{"formula": "L11 PdPt", "sg": "R-3m, rhombohedral", "case": "(0001)-plane biaxial strain: -3%, cell clamped out of plane", "xc": "PBEsol", "density of states within about 0.2 eV of the Fermi energy [states/eV per atom]": 1.663, "avg. Fermi velocity vF [10⁵ m/s]": 3.790, "ΔE vs. the undeformed cell [meV atom⁻¹]": 52.76, "average in-plane normal stress (+ tensile, − compressive) [GPa]": -21.08}